## Rb9Au3O2 (space group P-3m1, trigonal)
DFT-HSE06 results
calculated band gap: 0.00 eV

## Pb2YUS6 (space group R3, rhombohedral)
r2SCAN+rVV10 results
calculated band gap: 1.38 eV

## C12H8N4NiO2 (space group P21/c, monoclinic)
DFT-HSE06 results
calculated band gap: 3.04 eV

## Rb3As (trirubidium arsenide) (space group P63/mmc, hexagonal)
DFT-HSE06 results
calculated band gap: 0.39 eV